DFT results

Formula & System & Theory & Remark & Vacuum level offset between the modified and unmodified surfaces (modified minus unmodified), referenced to the bulk-like region of the slab [eV] \\
\hline
a rearranged form of fluorinated α-Al2O3(1-102), with terminal F and bridging F, after replacing 0.8 O per nm² by 2 F each & 1.22 nm² cell & r2SCAN+rVV10 & a rebuilt layer, which a real surface needn't reach & 0.92 \\
GaN(10-10), with one OH on each top Ga and one H on each top N, after replacing 2.0 OH per nm² by Br & 0.99 nm² cell & rev-vdW-DF2//r2SCAN+rVV10 & - & 0.45 \\